r2SCAN+rVV10 gives In3Al3P5Bi (P3m1) (remark: doubtful: it includes the strain energy of another functional's geometry) a ΔEf of -0.35 eV per atom. PET-OMat-S (machine-learned potential) gives HfScZr2 (P4/mmm, #123) an average volume per atom of 23.1 Å³ per atom.